Computed values

Calculations on tetragonal Rb$_2$CaEuSb$_2$ (P$\bar{4}$m2, No. 115) with r2SCAN+rVV10 yield a constant-volume specific heat (Cv, 298 K) of 0.242 J/g·K. Calculations on SrMoF6 (P-1) with r2SCAN+U yield a constant-volume specific heat (Cv, 298 K) of 0.566 J/g·K. With r2SCAN, we obtain for La2Zn2SbAsO2 (P4mm) a constant-volume specific heat (Cv, 298 K) of 0.288 J/g·K. Calculations on orthorhombic Cu$_3$NbTe$_2$S$_2$ (Cmm2, No. 35) with r2SCAN yield a constant-volume specific heat (Cv, 298 K) of 0.308 J/g·K. With r2SCAN, we obtain for monoclinic trilithium tantalate (C2/m, No. 12) a constant-volume specific heat (Cv, 298 K) of 0.563 J/g·K. Calculations on orthorhombic CaV$_2$O$_4$ (C222$_1$, No. 20) with r2SCAN+U yield a constant-volume specific heat (Cv, 298 K) of 0.647 J/g·K. With r2SCAN+rVV10, we obtain for linarite (PbCu(SO$_4$)(OH)$_2$) a constant-volume specific heat (Cv, 298 K) of 0.421 J/g·K. Calculations on orthorhombic lithium monouranate (Pnma, No. 62) with r2SCAN yield a constant-volume specific heat (Cv, 298 K) of 0.431 J/g·K. Calculations on Ag2CrO4 (Fd-3m) with r2SCAN yield a constant-volume specific heat (Cv, 298 K) of 0.420 J/g·K. Calculations on Mg2C3 (C2/m) with r2SCAN yield a constant-volume specific heat (Cv, 298 K) of 1.01 J/g·K. Calculations on tetragonal HgBeSe$_2$ (I$\bar{4}$2d, No. 122) with r2SCAN yield a constant-volume specific heat (Cv, 298 K) of 0.243 J/g·K. With r2SCAN+rVV10, we obtain for Zr2SeS3 (C2/m) a constant-volume specific heat (Cv, 298 K) of 0.383 J/g·K. Calculations on YBiMg2O6 (R3) with r2SCAN yield a constant-volume specific heat (Cv, 298 K) of 0.438 J/g·K. With r2SCAN, we obtain for tetragonal PrBi$_2$O$_4$Cl (P4/mmm, No. 123) a constant-volume specific heat (Cv, 298 K) of 0.261 J/g·K. With r2SCAN, we obtain for BaInIO6 (P312) a constant-volume specific heat (Cv, 298 K) of 0.359 J/g·K. With r2SCAN, we obtain for monoclinic sodium hexafluorogallate (P2$_1$/c, No. 14) a constant-volume specific heat (Cv, 298 K) of 0.851 J/g·K. With r2SCAN+rVV10, we obtain for orthorhombic Cs$_2$PdSb$_2$ (Cmcm, No. 63) a constant-volume specific heat (Cv, 298 K) of 0.199 J/g·K. With r2SCAN+rVV10, we obtain for monoclinic manganese bismuth selenide (C2/m, No. 12) a constant-volume specific heat (Cv, 298 K) of 0.215 J/g·K. With r2SCAN, we obtain for trigonal Li$_2$BaMg(PO$_4$)$_2$ (P$\bar{3}$, No. 147) a constant-volume specific heat (Cv, 298 K) of 0.644 J/g·K. With r2SCAN+U, we obtain for orthorhombic CaMg$_{14}$NiO$_{16}$ (Pmmm, No. 47) a constant-volume specific heat (Cv, 298 K) of 0.863 J/g·K. With r2SCAN, we obtain for Na3Mg(CO3)(PO4) (P21/m) a constant-volume specific heat (Cv, 298 K) of 0.898 J/g·K. Calculations on Ga7BN8 (Cm) with r2SCAN yield a constant-volume specific heat (Cv, 298 K) of 0.439 J/g·K. Calculations on orthorhombic CdZn$_3$Se$_4$ (Amm2, No. 38) with r2SCAN+rVV10 yield a constant-volume specific heat (Cv, 298 K) of 0.304 J/g·K. With r2SCAN+rVV10, we obtain for K2Cd(SeCN)4·2H2O (C2/c) a constant-volume specific heat (Cv, 298 K) of 0.579 J/g·K. With r2SCAN, we obtain for monoclinic Ag$_2$Ga$_2$Se$_3$S (C2, No. 5) a constant-volume specific heat (Cv, 298 K) of 0.302 J/g·K. With r2SCAN, we obtain for Ba3Cu2O5 (Immm) a constant-volume specific heat (Cv, 298 K) of 0.357 J/g·K. With r2SCAN, we obtain for hexagonal La$_3$BeAlS$_7$ (P6$_3$, No. 173) a constant-volume specific heat (Cv, 298 K) of 0.395 J/g·K. With r2SCAN+U, we obtain for RbVF4·2H2O (C2/c) a constant-volume specific heat (Cv, 298 K) of 0.753 J/g·K. Calculations on orthorhombic trilead tetraoxide (Pbam, No. 55) with r2SCAN yield a constant-volume specific heat (Cv, 298 K) of 0.221 J/g·K. With r2SCAN+rVV10, we obtain for tetragonal AgGaSnS$_4$ (I$\bar{4}$, No. 82) a constant-volume specific heat (Cv, 298 K) of 0.372 J/g·K. Calculations on Ba2MoO3F4 (Cc) with r2SCAN yield a constant-volume specific heat (Cv, 298 K) of 0.422 J/g·K. Calculations on TeO3 (Pnna) with r2SCAN yield a constant-volume specific heat (Cv, 298 K) of 0.399 J/g·K.